Calculated properties

## Li₂AgCl₃ in Immm
r2SCAN+D3(BJ) results
hole eff. mass (directional harmonic avg.): 1.332 m0

## MgZnSn2O6 in R3, -0.75% biaxial strain in the (0001) plane
PBE results
hole eff. mass (directional harmonic avg.): 2.067 m0

## Hf₃Si₃N₈ in Imm2, at 16 GPa
GLLB-SC results
remark: doubtful
hole eff. mass (directional harmonic avg.): 2.640 m0

## BaSrZr2O6 in Pmm2, -1.2% uniaxial strain along [001]
LDA results
remark: doubtful: the cell's symmetry or starting geometry may have kept it from a lower structure
hole eff. mass (directional harmonic avg.): 1.208 m0
strain-induced change in total energy: 2.131 meV atom⁻¹
σ_uniaxial (tensile > 0): -2.624 GPa

## Na₃NbO₈ in I4̄2m
PBEsol results
remark: doubtful
hole eff. mass (directional harmonic avg.): 4.591 m0

## SrAl₂SnO₆ in R32
PBEsol results
remark: doubtful
hole eff. mass (directional harmonic avg.): 2.183 m0

## W₄S₅Se₃ in P3m1, -3% biaxial strain in the (0001) plane
GFN1-xTB (tight binding) results
remark: doubtful
hole eff. mass (directional harmonic avg.): 0.931 m0

## Rh2O3(II)-type diindium trioxide, +1.5% biaxial strain in the (001) plane, other dimensions held
SCAN results
remark: doubtful
hole eff. mass (directional harmonic avg.): 2.268 m0

## CdZnSSe in P3m1
PBEsol results
hole eff. mass (directional harmonic avg.): 0.247 m0

## chalcopyrite zinc silicon diarsenide, -2% biaxial strain in the (100) plane
PBEsol results
hole eff. mass (directional harmonic avg.): 0.151 m0
strain-induced change in total energy: 7.457 meV atom⁻¹

## SiSn in P3m1, -0.5% biaxial strain in the (0001) plane
LDA results
hole eff. mass (directional harmonic avg.): 0.146 m0
strain-induced change in total energy: 0.648 meV atom⁻¹
average in-plane stress (σ_xx + σ_yy)/2 (tensile > 0): -0.812 GPa

## Li2TaNbO6 in R3, -1% biaxial strain in the (0001) plane
PBE results
hole eff. mass (directional harmonic avg.): 1.862 m0
strain-induced change in total energy: 1.768 meV atom⁻¹
average in-plane stress (σ_xx + σ_yy)/2 (tensile > 0): -2.284 GPa

## Sb₂Se₂Te, sheet
PBE+D3(BJ) results
hole eff. mass (directional harmonic avg.): 0.458 m0

## Mg₂CdZn₂O₅ in R3m, -1.5% uniaxial strain along [0001]
mBJ results
hole eff. mass (directional harmonic avg.): 1.315 m0

## spinel magnesium orthogermanate, +2% biaxial strain in the (110) plane, other dimensions held
GLLB-SC results
remark: doubtful
hole eff. mass (directional harmonic avg.): 1.217 m0

## Ti₃SiO₈ in P2/m, -1.2% biaxial strain in the (001) plane
PBE results
hole eff. mass (directional harmonic avg.): 2.412 m0

## Li₂TaVO₆ in R3, +3% uniaxial strain along [0001], other dimensions held
optB88-vdW results
hole eff. mass (directional harmonic avg.): 1.912 m0
strain-induced change in total energy: 5.181 meV atom⁻¹
σ_uniaxial (tensile > 0): 6.143 GPa

## Ga₂TeSe, sheet
LDA results
hole eff. mass (directional harmonic avg.): 0.185 m0

## AuNaTe₄ in P2/c
PBE results
hole eff. mass (directional harmonic avg.): 0.582 m0

## InGa2AlO6 in R3
WC results
remark: doubtful
hole eff. mass (directional harmonic avg.): 1.496 m0

## Cd₄S₃Se in P4̄3m
PBE results
hole eff. mass (directional harmonic avg.): 0.246 m0

## Sr₃HfSn₂O₉ in P4/mmm
PBE results
hole eff. mass (directional harmonic avg.): 1.670 m0

## LiAgP₂S₆ in C2, -1.5% biaxial strain in the (010) plane
PW91 results
remark: doubtful
hole eff. mass (directional harmonic avg.): 0.939 m0

## SnSiC₂ in P3m1, P3m1 order with 38% unlike pairs
r2SCAN results
hole eff. mass (directional harmonic avg.): 0.511 m0

## TiSn₂O₆ in C2
r2SCAN results
remark: doubtful
hole eff. mass (directional harmonic avg.): 3.663 m0

## Cu2PbO2 in C2/c, -1.5% biaxial strain in the (010) plane
LDA results
remark: doubtful
hole eff. mass (directional harmonic avg.): 1.184 m0

## PbF2 in Fm-3m, at 2.5 GPa
PBE+D3(BJ) results
remark: doubtful
hole eff. mass (directional harmonic avg.): 4.828 m0

## SnPbSi₂O₈ in Imm2
PBEsol results
hole eff. mass (directional harmonic avg.): 1.471 m0

## Mo2S2SeTe in P3m1
PBE+rVV10L results
hole eff. mass (directional harmonic avg.): 1.139 m0

## Na₂H₂OS in Pm
PBE results
remark: doubtful
hole eff. mass (directional harmonic avg.): 1.458 m0

## Mg5CdO6 in C2/m
PBEsol results
remark: doubtful
hole eff. mass (directional harmonic avg.): 3.003 m0

## yttrium monoaluminate in I4/mcm
LDA (VWN) results
remark: doubtful
hole eff. mass (directional harmonic avg.): 0.975 m0